DFT results

[DFT-LDA] AgSc4AlSe8 (space group P-42m): calculated smallest direct gap = 1.646 eV
[HSE] CdS (space group P3m1): calculated smallest direct gap = 2.152 eV, hole mass (harmonic mean over directions) = 0.403 m_e [experimental value: CdS (wurtzite, P63mc): band gap = 2.42 eV (at Γ); CdS (wurtzite, zincblende): hole mass = 0.8 m_e (300 K)]
[rev-vdW-DF2] Hf2TiS6 (space group R-3), under 2 GPa pressure: calculated smallest direct gap = 0.814 eV
[HSE] Hg2Zn5S7 (space group I-4m2), -3% biaxial strain in the (001) plane: calculated smallest direct gap = 1.669 eV, hole mass (harmonic mean over directions) = 0.476 m_e, energy relative to the unstrained cell = 9.789 meV/atom, mean in-plane stress, positive in tension = -2.495 GPa
[GW (G0W0@r2SCAN)] PbBi2S4 (space group R-3m), (0001) plane strained biaxially by -2%: calculated smallest direct gap = 1.310 eV
[CAM-B3LYP] C2H4FNS (space group P-1), under 3 GPa pressure (remark: doubtful: the step to a band edge, which was taken from another method's bands, may not hold here): calculated smallest direct gap = 7.196 eV
[CAM-B3LYP] RaAg2SiS4 (space group I222): calculated smallest direct gap = 5.397 eV
[AM05] Cd2Ti2SnO8 (space group C2/m): calculated smallest direct gap = 2.850 eV
[GGA-PBEsol] Ba2HfO4 (space group I4/mmm): calculated smallest direct gap = 3.586 eV
[HSE] Cd4Hf3SnO12 (space group P-1), +3% uniaxial strain along [001]: calculated smallest direct gap = 3.679 eV, median energy of the optical transitions = 9.592 eV
[r²SCAN] Ga3Al5N8 (space group P1), P1 order with 58% unlike pairs: calculated smallest direct gap = 3.885 eV
[r²SCAN] ScBiO3 (space group Cc), +1.5% uniaxial strain along [001]: calculated smallest direct gap = 3.267 eV